Simulation summary

We ran r2SCAN on yttrium titanium oxide (Y₃TiO₆) (space group P6̄2m) (under biaxial strain of +1% in the (0001) plane) and found that its out-of-plane strain ε⊥ for the (0001) orientation is -0.737 %.

We ran PBE+D3(BJ) on TiAsCl (space group P3m1) (-0.5% biaxial strain in the (0001) plane) and found that its out-of-plane strain ε⊥ for the (0001) orientation is 0.226 %.